Calculated properties

Calculations on LuNi₄Cd in F4̄3m with DFT (r2SCAN) yield a L* (CIELAB colour) of 82, a CIELAB a* of 0.00, a CIELAB b* of 14 and a C*ab of 14.

Calculations on Y₃Pd₂Ga₄ in C2/m with DFT (r2SCAN) yield a L* (CIELAB colour) of 77, a CIELAB a* of 4, a CIELAB b* of 13 and a C*ab of 14.

Calculations on Ca₂NiRh₃Ga₄ in P4̄m2 with DFT (r2SCAN) yield a L* (CIELAB colour) of 82, a CIELAB a* of 2, a CIELAB b* of 6 and a C*ab of 6.

With DFT (r2SCAN), we obtain for La₂Ge₃Si in Fmmm a L* (CIELAB colour) of 76, a CIELAB a* of 0.00, a CIELAB b* of 0.00 and a C*ab of 0.00.

Calculations on SrNiIn₆ in P4/mmm with DFT (r2SCAN) yield a L* (CIELAB colour) of 84, a CIELAB a* of 0.00, a CIELAB b* of 0.00 and a C*ab of 0.00.

Calculations on NaV₂Br₆ in C2/m with r2SCAN+U+rVV10 yield a L* (CIELAB colour) of 41, a CIELAB a* of -1, a CIELAB b* of -2 and a C*ab of 2.

Calculations on Ca₂Pd₁₇ in R3̄m with DFT (r2SCAN) yield a L* (CIELAB colour) of 82, a CIELAB a* of 1, a CIELAB b* of 4 and a C*ab of 4.

Calculations on SrMg3Ga2 in C2/m with DFT (r2SCAN) yield a L* (CIELAB colour) of 82, a CIELAB a* of 1, a CIELAB b* of -1 and a C*ab of 1.